First-principles data

We ran r²SCAN+rVV10 on an unsupported (100) nanosheet comprising 6 cationic layers of antipolar Pbca-Hf₀.₅Zr₀.₅O₂ (hkl for a 10.0 × 5.2 × 5.1 Å cell, Hf/Zr planes alternating, 1 × (O → 2 F) per face per 27 Å²) (remark: not checked against measurements) and found that its mean Bader charge of the cations in cation layer 1, counted inward from the surface and averaged over the two faces is 2.67 e, its mean Bader charge of the cations in cation layer 2, counted inward from the surface and averaged over the two faces is 2.67 e and its mean Bader charge of the cations in cation layer 3, counted inward from the surface and averaged over the two faces is 2.67 e.
We ran r²SCAN+rVV10 on an unsupported (211) nanosheet comprising 5 cationic layers of antipolar Pbca-ZrO₂ (bare slab, Miller indices for a 10.1 × 5.3 × 5.1 Å cell) (remark: not checked against measurements) and found that its mean Bader charge of the cations in cation layer 1, counted inward from the surface and averaged over the two faces is 2.65 e, its mean Bader charge of the cations in cation layer 2, counted inward from the surface and averaged over the two faces is 2.68 e and its mean Bader charge of the cations in cation layer 3, counted inward from the surface and averaged over the two faces is 2.68 e.
When a free-standing (111) film of 6 cation layers cut from polar orthorhombic (Pca21) HfO2 (polar axis c, bare) is calculated with r²SCAN+rVV10 (remark: not checked against measurements), the average cation Bader charge in cation layer 1 (counted from the positive polar surface) is 2.63 e, the average cation Bader charge in cation layer 2 (counted from the positive polar surface) is 2.66 e, the average cation Bader charge in cation layer 3 (counted from the positive polar surface) is 2.66 e, the average cation Bader charge in cation layer 4 (counted from the positive polar surface) is 2.66 e, the average cation Bader charge in cation layer 5 (counted from the positive polar surface) is 2.67 e and the average cation Bader charge in cation layer 6 (counted from the positive polar surface) is 2.64 e.